r²SCAN+rVV10 run on vitreous Ta2O5, reaction Ta-O + CH3OH → Ta-OCH3 + H-O of one molecule with one Ta-O bond, at one 1.97 Å bond picked for a low transition state and for a low product, with the attacked Ta bonded to 6 O, and the leaving O to 2 Ta at an angle of 171° to the bond, in the product (remark: a learned potential made the glass; other bonds change too; the attacked bond doesn't fully break) finished: Ta(attacked)–O(leaving) distance = 2.17 Å, separation between the Ta under attack and the incoming molecule's O = 2.16 Å, distance between the O of the molecule and the transferred H = 3.53 Å, leaving O–transferred H separation = 0.97 Å
DFT-HSE06 run on rutile titania, Hg_Ti center, net spin 1 μB at charge +1 and 0 μB at charge 0 (remark: one charge is never the lowest (negative U); depends on the cell's size) finished: mass-weighted atomic displacement between the relaxed +1 and 0 charge states = 2.29 amu^½ Å, largest single-atom relaxation between charge states +1 and 0 = 0.14 Å